Q: What does DFT (r2SCAN) give for the (001) surface of LaSbO4 (C2/c) (8.2 Å film)?
A: The surface energy is 1.15 J/m².

Task: estimate the HSE12s result for the (0001) surface of Ta2Mo3 (R-3m) (18.5 Å film) (remark: doubtful: it includes the strain energy of another functional's geometry).
Answer: surface energy 3.92 J/m²

Q: What does hybrid DFT (HSE06) give for the (001) surface of PdNi2B (Cmcm) (13.3 Å film) (remark: doubtful: it includes the strain energy of another functional's geometry)?
A: The surface energy is 1.92 J/m².

Task: estimate the PET-OMat-S (machine-learned potential) result for the (101) surface of Fe2CoB2 (P4/mbm) (3.8 Å film).
Answer: surface energy 2.84 J/m²